Computed values

Task: estimate the r²SCAN result for Na(W) in WAl5 [P6322, #182] (1-in-8 replacement).
Answer: substitution energy 3.3 eV

Task: estimate the DFT-LDA result for Na(In) in InN [F-43m, #216] (1-in-16 replacement) (remark: doubtful).
Answer: substitution energy 3.4 eV

Task: estimate the r²SCAN result for Pd8TeSe [C2, #5] (remark: doubtful: the cell and its end members may not have kept one structure).
Answer: energy of mixing from Pd4Te and Pd4Se in the Fdd2 structure -1.494 meV/atom

Q: What does DFT-LDA give for VRh3 [Pm-3m]?
A: The density of states within about 0.4 eV of the Fermi level is 0.765 states/eV per atom.

Q: What does GGA-PBEsol give for a (010) thin film of Sc3RhGaAl2Sn2 (approximately 12 Å in thickness, {10-10}-oriented with respect to the parent hexagonal axes)?
A: The density of states within about 0.2 eV of the Fermi level is 0.526 states/eV per atom.

Q: What does HSE give for a (110)-oriented surface of LaNiGe2 [Pnma, #62] (9.0 Å thick film)?
A: The computed band gap is 0.0 eV.

Q: What does r²SCAN+rVV10 give for V(Te)^{0} (site 1 of 3) in W3MoS5Te3 [P3m1, #156] (supercell of 36 atoms) (remark: doubtful)?
A: The net spin moment of the cell is 0.103 μB and the largest spin moment on one atom is 0.030 μB.

Task: estimate the HSE12s result for Sc2RuZn2 [I4/mmm, #139].
Answer: computed band gap 0.0 eV

Task: estimate the HSEsol result for a neutral Pd-on-Sb antisite in TiPd5Sb [P4/mmm] (28-atom cell).
Answer: density of states within about 0.4 eV of the Fermi level 0.166 states/eV per atom

Q: What does MACE-MPA-0+D3(BJ) (machine-learned potential) give for Al3Ga2NP4 [P1, #1]?
A: The bulk modulus is 106 GPa.

Q: What does r²SCAN+SOC give for C(i)^{0} in Sr2Ti2O5 [P4/mmm, #123] (supercell of 36 atoms)?
A: The density of states within about 0.4 eV of the Fermi level is 0.259 states/eV per atom.

Task: estimate the r²SCANh result for V(O)^{0} (site 7 of 8) in MgFe2P2O8 [P1, #1] (supercell of 26 atoms).
Answer: net spin moment of the cell 16 μB and largest spin moment on one atom 3.757 μB